Calculated properties

With r2SCAN+rVV10, we obtain for 1L BiOBr on a W(100) electrode a unrelaxed work of separation of 0.948 J/m², a spacing of 2.439 Å, a work function of the contact of 4.252 eV and a change of vacuum level on adding the sheet of -0.073 eV.
With r2SCAN+rVV10, we obtain for monolayer SnO on Sn(100) a unrelaxed work of separation of 0.364 J/m², a spacing of 3.168 Å, a work function of the contact of 4.169 eV and a change of vacuum level on adding the sheet of -0.223 eV.
Calculations on 1L PtSe2 on a Sc(0001) electrode with r2SCAN+rVV10 (remark: the sheet didn't stay whole) yield a unrelaxed work of separation of 3.705 J/m², a spacing of 1.961 Å, a work function of the contact of 3.652 eV and a change of vacuum level on adding the sheet of 1.436 eV.
With r2SCAN+rVV10, we obtain for 1L MoSSe (Se side down) on a NiTe2 electrode a unrelaxed work of separation of 0.299 J/m², a spacing of 3.543 Å, a work function of the contact of 4.654 eV and a change of vacuum level on adding the sheet of 0.679 eV.
Calculations on 1L PbI2 on an Y(0001) electrode with r2SCAN+rVV10 (remark: the sheet didn't stay whole) yield a unrelaxed work of separation of 3.278 J/m², a spacing of 2.336 Å, a work function of the contact of 3.384 eV and a change of vacuum level on adding the sheet of 1.616 eV.
Calculations on 1L ZrSe3 on a Pt(110) electrode with r2SCAN+rVV10 (remark: the sheet didn't stay whole) yield a unrelaxed work of separation of 2.210 J/m², a spacing of 2.401 Å, a work function of the contact of 5.608 eV and a change of vacuum level on adding the sheet of -0.617 eV.
With r2SCAN+rVV10, we obtain for monolayer MoSi2N4 on Mo(110) a unrelaxed work of separation of 0.857 J/m², a spacing of 2.412 Å, a work function of the contact of 4.861 eV and a change of vacuum level on adding the sheet of -1.413 eV.
With r2SCAN+rVV10, we obtain for 1L Bi2Se3 on an As(0001) electrode a unrelaxed work of separation of 0.273 J/m², a spacing of 3.259 Å, a work function of the contact of 4.251 eV and a change of vacuum level on adding the sheet of 0.451 eV.